Q: What does r²SCAN + T-matrix and Boltzmann transport give for antimony at a substitutional site (Sb_C) in cubic diamond (C) (charge state q = 0, spin S = 1/2, defect density 1×10²⁰ cm⁻³) (remark: this method missed its lab check; leaves out scattering by the defect's spin or reorientation; rough, as its electronic state depends on the k-points; the force constants are rough; sensitive to a small gap between the defect's levels)?
A: The kL (T = 200 K) is 553 W/(m·K), the kL (T = 400 K) is 373 W/(m·K) and the kL (T = 600 K) is 346 W/(m·K).

Task: estimate the a mean-field microkinetic model on rev-vdW-DF2 (worse than guessing on published processes) result for thermal PtSi ALD on PtSi(011) (Si termination, b < a < c) with PtF6 precursor followed by Si2H6 co-reactant (doses: 10 Pa for 2 s then 100 Pa for 10 s, with 5 s purges) (remark: this model missed its lab check; some by-products' volatility is assumed; saturation is unsure, as dense layers rebuild the surface; rests on which adsorbates are assumed to crowd each other; the precursor may go on decomposing, so the real window may end far lower; by-products leave only because the model's crowding weakens their binding; a dose's limit may be the assumed depth at some temperatures).
Answer: top of the ALD temperature window over a 50 to 400 °C sweep 400 °C

Task: estimate the r²SCAN+rVV10//rev-vdW-DF2 result for the reaction star-C4* → CCC* + C* on Si-terminated tetragonal MoSi2(112) (star-C4: three bare carbon atoms around a fourth) (remark: the same calculation in rev-vdW-DF2 missed its lab check; the surface itself rearranges).
Answer: activation energy from the adsorbed reactant 0.82 eV

Q: What does RPBE//rev-vdW-DF2 give for the reaction MoO2(CH3)F* + H* → MoO2F* + CH4* on Mo(110) (remark: this method puts whole depositions too far uphill)?
A: The reaction energy E_rxn, non-interacting separate adsorbates is -0.28 eV.